crystal	space group	system	theory	remark	calculated band gap [eV]	expt.
BeZn4Se2Te3	Cm	-	evGW0@r2SCAN	-	2.6	-
SrMg2Ag3	#191	-	mBEEF	-	0.0	-
MgCN2	R-3m	+0.5% uniaxial strain along [0001]	LDA	-	3.5	-
NiAgCu3	#44	+3% (001) biaxial strain, out-of-plane dimension fixed	HSE06	-	0.0	-
SrCa3Pb2Sn2O12	#1	-	optB86b-vdW	-	1.6	-
sulfur	#67	-	HSE06+D3	-	1.9	S (Fddd): band gap 2.65 eV (direct)
Mg2ScPd2	C2/m	-0.8% uniaxial strain along [001]	HISS+SOC	doubtful: it relaxed to a cell whose proportions differ from the given one's by over 8%	0.0	-
LiZrRuBi	#216	using the LiZrRuSb cell parameters	DD-r2SCANH	-	1.4	-
MgYZn2Al	I-4m2	on the lattice of MgYZn2In	HSE06	-	0.0	-
Pd3CuAg2O6	P2/m	on the lattice of Pd3Ag2AuO6	PBEsol	-	0.0	-
GaBr2I	#194	-	LDA	doubtful: it relaxed to a cell whose proportions differ from the given one's by over 8%	0.3	-
Be5Ti	P6/mmm	-	HSE06	-	0.0	-
RhMg	#166	-	PBEsol+DMFT	-	0.0	-
ScPdAg	#107	-	rev-vdW-DF2	-	0.0	-
MgCd2O3	#164	biaxial ε∥ = +0.75%, (0001) plane	HSE06	-	2.0	-
BF2	#14	-	HSE06+D3	-	6.8	-
Ga2Al2N3As	#8	-	TPSS	-	0.0	-
YC3O6H3	#160	-	r²SCAN	-	4.6	-
germanium disulfide	#122	biaxial ε∥ = +3%, (001) plane	HSE06	-	3.8	unstrained GeS2 (phase not stated): band gap 3.4 eV
rhombohedral antimony telluride	-	uniaxial strain ε = -0.8% along [1-100]	r2SCAN0+SOC	-	0.5	unstrained Sb2Te3 (tetradymite, R-3m): band gap 0.3 eV (298 K)
Pd2SeS3	#164	-	rVV10	-	0.0	-
Ti5S2Se6Te2	#156	-	LDA	-	0.0	-
InSiTe3	#162	uniaxial strain ε = -2.4% along [1-100]	rVV10	doubtful: the gap is so narrow that the bands may be crossed or inverted	0.1	-
MgScAu2	#194	-	HSE12	-	0.0	-